DFT results

We ran r2SCAN on a Ga atom (bonded to 5 O; 3.68 Å from the defect) at an O vacancy (charge 0; the missing O was bonded to 1 Ga and 3 Zn; nearest metals Ga at 1.5 Å, Zn at 1.5 Å, Zn at 2.6 Å, Zn at 2.7 Å and Ga at 3.6 Å) in amorphous form of InGaZnO$_{4}$ (remark: not checked against measurements; a learned potential made the glass; with the core hole its sign may differ) and found that its initial-state contribution to the Ga 1s binding energy shift from the average over Ga atoms in the defect-free film is 0.03 eV and its defect-induced initial-state shift in the Ga 1s binding energy of the same atom is 0.12 eV.